First-principles data

vdW-DF-cx run on Bi3Se4 in R-3m, no. 166, S at the Se position (6-fold site), dopant: S, 25% (remark: doubtful) finished: density of states within about 0.4 eV of the Fermi energy = 0.332 states/eV per atom